Ga2TeSSe (space group Cc) by DFT-r2SCAN (remark: doubtful: the cell and its end members may not have kept one structure) => mixing enthalpy with respect to I41md Ga2S2Se and I41md Ga2Te2Se -3.751 meV/atom
ordered Ga2Te1.5S0.5Se (space group Cm) by DFT-HSE06 (remark: doubtful: the cell and its end members may not have kept one structure) => mixing enthalpy with respect to I41md Ga2S2Se and I41md Ga2Te2Se 7.550 meV/atom
ordered Ga2Te0.5S1.5Se (space group Cm) by PET-OMat-S (machine-learned potential) (remark: doubtful: the cell and its end members may not have kept one structure) => mixing enthalpy with respect to I41md Ga2S2Se and I41md Ga2Te2Se 3.837 meV/atom